First-principles data

formula  space group  functional  incompressibility [GPa]
Zr3SiC2  P63/mmc  r²SCAN  175
Ba6PdPt  P-31c  r²SCAN  14
BiIn₈Ca₂  P4/mmm, #123  r²SCAN  40
SnCuPr  P6₃/mmc, #194  r²SCAN  74
AuRhCa₂  P4/mmm, #123  r²SCAN  64
NiY₂Si₃  P6/mmm, #191  r²SCAN  111
AuRu₂Nb  P4/mmm, #123  r²SCAN  264
RhCa₂BaO₅  Immm, #71  r²SCAN  131
Ag₂P₂O₇  C2/m, #12  r²SCAN  86
Nb2F5  Im-3m  r²SCAN  75
ordered Sr₀.₅Ca₀.₅GaN  P4mm, #99  r²SCAN  73
FeYSr₂O₅  Cmc2₁, #36  r2SCAN+U  98